[r²SCAN-D4//ωB97X-D3(BJ)] dissociative electron capture by gaseous Pd(PF3)2 to form the Pd(PF3)⁻ anion and neutral PF3 (remark: not checked against measurements): 0 K thermochemical threshold energy = 0.60 eV
[B2GP-PLYP-D3(BJ)//ωB97X-D3(BJ)] the gas-phase ion-pair formation e⁻ + VO(OMe)3 → VO(OMe)2⁻ + OCH3⁺ (rearranged) + e⁻ (remark: not checked against measurements): 0 K thermochemical threshold energy = 10.42 eV
[r²SCAN-D4//ωB97X-D3(BJ)] process IrHCl2(g) + e⁻ → IrHCl(g) + Cl⁺(g) + 2e⁻ (remark: not checked against measurements): 0 K thermochemical threshold energy = 17.15 eV
[CCSD(T)//ωB97X-D3(BJ)] gas-phase reaction e + RuS → Ru⁺ + S + 2e (remark: not checked against measurements; a large triples correction; includes a large, rough spin-orbit shift; an atom's spin-orbit lowering may be too small): 0 K thermochemical threshold energy = 11.20 eV